{"compound": "amorphous In-Ga oxide (In:Ga = 1:1)", "system": "O atom (bonded to 3 In; 3.07 Å from the defect) at an O vacancy holding one H (charge -1; as H on metal; the missing O was bonded to 1 In and 2 Ga; nearest metals In at 1.5 Å, Ga at 1.7 Å, Ga at 2.7 Å, Ga at 3.5 Å and In at 3.7 Å)", "method": "LAK on r2SCAN geometries", "remark": "such values missed their lab check; a learned potential made the glass; metals trap two of the electrons, and in HSE06 such forms are almost never as stable as charge +1", "electric quadrupole coupling constant C_Q of the O-17 nucleus [MHz]": 4.70}
{"compound": "zinc-blende Ge0.5Si0.5", "system": "lanthanum dopant on a germanium site (La_Ge), ordered structure, charge state -1, off-center La resembling an interstitial–vacancy pair, free-carrier scattering neglected", "method": "HSE06 (partly with r2SCAN force constants) + T-matrix and Boltzmann transport", "remark": "the same calculation in r2SCAN missed its lab check on dopants that give free carriers; from a small supercell, whose images affect the defect strongly; the real, disordered material conducts heat much less well; rough, as an atom is too loosely held to be harmonic", "300 K lattice thermal conductivity at a defect density of 1E17 cm-3 [W/(m·K)]": 129, "κph (T = 300 K, n_def = 1 × 10¹⁸ cm⁻³) [W/(m·K)]": 111, "phonon thermal conductivity at 300 K and a defect density of 1 × 10¹⁹ cm⁻³ [W/(m·K)]": 63.7, "lattice thermal conductivity (LTC) with 1 × 10^20 defects/cm^3 at T = 300 K [W/(m·K)]": 22.3}
{"compound": "Ru", "space_group": "P63/mmc", "system": "free-standing 0.64 nm thick (0001) film, 3 atomic layers, with 7.9 N atoms/nm² adsorbed in an ordered layer on the top face", "method": "PBEsol on rescaled r2SCAN geometries", "remark": "not checked against measurements", "E_ads per N atom (vs. ½ N2, negative = exothermic, ZPE excluded) [eV]": -0.62}
{"compound": "wurtzite AlN co-doped with Mg (16.7% of cation sites) and Ta (8.33% of cation sites)", "system": "film orientation (0001), biaxial strain -1%, one Al36Mg8Ta4N48 SQS, switching path: uniform, via layered hexagonal", "method": "HSE06 on r2SCAN+rVV10 geometries", "remark": "not checked against measurements", "energy barrier for polarization reversal [meV per formula unit]": 393.3}
{"compound": "Ge + Ru system (two neutral atoms in free space)", "system": "lowest electronic state found, unrestricted calculation", "method": "scalar-relativistic Hartree-Fock", "remark": "unlike r2SCAN's", "N↑ − N↓ at 1.2 Å separation": 2, "N↑ − N↓ at 1.4 Å separation": 2}
{"compound": "H-covered Ge(110)", "system": "reaction GeH2(g) + H* → GeH3* (insertion in a surface bond) at a surface Ge atom, cell cross-section 1.36 nm² parallel to the surface", "method": "r2SCAN+rVV10", "ZPE contribution to the surface reaction barrier Ea, referenced to the adsorbed reactant [eV]": -0.02, "ΔZPE of the transition state relative to the separated reactants [eV]": 0.06, "ZPE contribution to the adsorption energy of the precursor state before reaction [eV]": 0.08, "zero-point correction to ΔE_rxn, from the separated reactants to the product [eV]": 0.14}
{"compound": "wurtzite GaN co-doped with Zn (16.7% of cation sites) and Ti (16.7% of cation sites)", "system": "0 GPa, one Ga32Zn8Ti8N48 quasirandom supercell, lowest of the unconstrained ferroelectric switching paths found, 48 formula units", "method": "r2SCAN+rVV10", "remark": "not checked against measurements", "energy barrier for polarization reversal [meV per formula unit]": 105.3}
{"compound": "oxygen at the coincidence interface joining Cu(111) to bcc Ta(110)", "system": "Γ = 1/0.78 atoms/nm², 14:10 interface supercell, twisted by 10.2°, Ta lattice strained 3.1% and -2.7%", "method": "RPBE", "remark": "not checked against measurements; an idealized interface, with no sites tried inside the Ta", "lowest segregation energy, referenced to an interstitial site in bulk Cu (negative values favour segregation) [eV]": -4.03}
{"compound": "vacuum-separated Hf0.5Zr0.5O2 (110) slab containing 8 cation layers and constructed from the monoclinic structure (space group P21/c)", "system": "Hf/Zr in alternate layers, double-sided adsorption, 4 H2O per side, cell area 38 Å²", "method": "one-shot HSE06 on r2SCAN+rVV10 orbitals and geometries", "remark": "this method missed its lab check; some molecules are loosely bound and turn easily; sensitive to the arrangement of H; the k-mesh can miss a band edge", "ionisation energy from the bulk band edge (face with the higher vacuum level) [eV]": 7.52, "ionization energy from the bulk VBM at the surface with the lower vacuum level [eV]": 7.40}
{"compound": "the gas-phase reaction SiH3(NsBu2) + HF → SiH3F + HNsBu2", "method": "transition-state theory on ωB97M-V//PBE0-D3(BJ)", "remark": "not checked against measurements; the barrier from the reactants' complex may be much higher", "log10 of the effective first-order rate constant in s⁻¹ for 100 Pa of coreactant at 200 °C": 1.0, "log10 of the effective first-order rate constant in s⁻¹ for 100 Pa of coreactant at 300 °C": 1.1, "log10 of the effective first-order rate constant in s⁻¹ for 100 Pa of coreactant at 400 °C": 1.2}
{"compound": "4L WSe2 (AbA BaB AbA BaB)", "system": "stacking written from the bottom layer up, anion sites capitalized", "method": "optB86b-vdW", "remark": "not checked against measurements", "V_2 − V_1 (mean electrostatic potential at each layer's atoms, layers numbered from the bottom) [mV]": 8.8, "V_3 − V_2 (mean electrostatic potential at each layer's atoms, layers numbered from the bottom) [mV]": 0.0, "V_4 − V_3 (mean electrostatic potential at each layer's atoms, layers numbered from the bottom) [mV]": -8.8}
{"compound": "solid Mo(C10H9)(allyl)(CO)2 (C10H9 has SMILES Cc1cc2cccc[c-]2c1)", "system": "molecular crystal, sp. gr. P21/c, Z(primitive) = 4", "method": "rev-vdW-DF2", "remark": "this method missed its lab check on differences between like compounds; this functional's sublimation energies depend on the pseudopotentials", "electronic sublimation energy (no vibrational corrections) [kJ/mol]": 111.9, "latent heat of sublimation at 298 K, estimated by subtracting 2RT from the static energy [kJ/mol]": 106.9, "energy cost of breaking up the lattice into free molecules without geometry relaxation [kJ/mol]": 115.6, "intramolecular energy change on going from the crystal conformation to the relaxed gas-phase conformation [kJ/mol]": -3.7}